Simulation summary

MACE-MPA-0 (machine-learned potential) run on Ge2Ga2S5 in P-3m1, trigonal (remark: doubtful: it includes the strain energy of another functional's geometry) finished: formation energy = -0.37 eV per atom
rev-vdW-DF2 run on MgZn2Te3 in Cm, monoclinic, +2% uniaxial strain parallel to [100] finished: calculated band gap = 1.14 eV
DFT-PBEsol run on Mn2FePt3 in Pmmm, orthorhombic (remark: not the ground state; doubtful) finished: formation energy = -0.21 eV per atom
WC run on InGa2AlO6 in R3, rhombohedral, under biaxial strain of -1.5% in the (0001) plane, other dimensions fixed finished: energy relative to the unstrained cell = 7.967 meV/atom, mean in-plane stress, positive in tension = -8.497 GPa
DFT-PBE run on delta-MoN in P6_3mc, hexagonal, 10 GPa finished: density of states within about 0.4 eV of the Fermi level = 0.401 states/eV per atom
CHGNet 0.3.0 (machine-learned potential) run on monoclinic Cu2GeS3 in Cc, +1% biaxial strain in the (001) plane finished: energy relative to the unstrained cell = 0.552 meV/atom, mean in-plane stress, positive in tension = 0.424 GPa
MACE-MPA-0 (machine-learned potential) run on TaVO5 in Pmm2, orthorhombic, +3% shear deformation between [010] and [001] finished: energy relative to the unstrained cell = 2.088 meV/atom, shear stress = 1.662 GPa
DFT-PBE run on Sr2SbVO6 in Pm, monoclinic finished: volume = 16.3 Å³ per atom
DFT-PBE run on YTe in P-6m2, hexagonal finished: density = 6.074 g/cm³, mean distance to the nearest neighbour = 3.119 Å, lattice constant a = 4.108 Å, lattice constant c = 4.050 Å, mean distance from the Y site to its 6 nearest neighbours = 3.119 Å
DFT-PBE run on ordered Sn0.5Ge2.5N4 in F-43m, cubic, -0.8% uniaxial strain parallel to [001] finished: energy relative to the unstrained cell = 0.548 meV/atom, uniaxial stress, positive in tension = -1.708 GPa
DFT-r2SCAN run on ordered CdS0.75Se0.25 in C2/m, monoclinic finished: volume = 21.0 Å³ per atom
PW91 run on MgZnAl4O8 in F-43m, cubic finished: volume = 9.8 Å³ per atom
MACE-MPA-0 (machine-learned potential) run on CsLiTa2O6 in Pmm2, orthorhombic (remark: doubtful: it relaxed to a cell whose proportions differ from the given one's by over 8%) finished: volume = 20.1 Å³ per atom
MACE-MPA-0 (machine-learned potential) run on Ni2AgSn in F-43m finished: volume = 15.1 Å³ per atom
DFT-PBE run on In2TaVO8 in Amm2, orthorhombic finished: calculated band gap = 3.21 eV
TPSS run on HFeO2 in Pmn21 (remark: doubtful: it includes the strain energy of another functional's geometry) finished: energy relative to the Pnma structure = -4.52 meV/atom
optB88-vdW run on PbGe3O8 in Cmmm finished: volume = 10.6 Å³ per atom
DFT-r2SCAN run on Ti2CrN3 in C2/m finished: magnetic moment = 0.24 μB per atom
PET-OMAD-S (machine-learned potential) run on BaTe2 in I4/mcm, tetragonal, (001)-plane biaxial strain: -1% finished: energy relative to the unstrained cell = 1.254 meV/atom, mean in-plane stress, positive in tension = -0.539 GPa
DFT-r2SCAN run on ZrAg in P4/mmm, tetragonal finished: bulk modulus = 107 GPa
rev-vdW-DF2 run on CdPbO2 in P4mm, at 4.5 GPa finished: calculated band gap = 1.10 eV
DFT-r2SCAN run on tetragonal SrWO4 finished: electron effective mass = 3.01 electron masses
HSEsol run on ordered Ge1.5Si1.5N4 in Pm, monoclinic finished: calculated band gap = 4.59 eV
DFT-PBE run on ordered InP0.5As0.5 in Cm, monoclinic finished: volume = 28.0 Å³ per atom
vdW-DF-cx run on CrCoO3 in R3c (remark: not the ground state) finished: formation energy = -1.70 eV per atom
DFT-PBEsol run on InB2AlP4 in Amm2, +1% uniaxial strain along [001] (remark: doubtful: the gap is so narrow that the bands may be inverted) finished: hole mass (harmonic mean over directions) = 0.264 m_e
DFT-r2SCAN run on ordered Ta0.5Nb0.5C in Pmm2, orthorhombic finished: formation energy = -0.27 eV per atom
DFT-PBE run on ordered Sn0.25Si0.75O2 in Immm, orthorhombic, (001)-plane biaxial strain: -2% finished: electron effective mass = 0.36 electron masses
PBE0@PBE run on Bi2O3 in P-3m1, at 4.5 GPa finished: calculated smallest direct gap = 3.087 eV; vs expt.: Bi2O3 (β, tetragonal, P-421c) at ambient pressure: band gap = 2.58 eV
DFT-PBEsol run on Cr3Si-type Nb3Pt finished: lowest optical phonon at the zone centre (negative if imaginary) = 68.67 cm⁻¹
MACE-MPA-0 (machine-learned potential) run on TiMo3Al2C2 in P3m1 finished: bulk modulus = 190 GPa
DFT-r2SCAN run on KO3Br in R3m finished: electron effective mass = 0.83 electron masses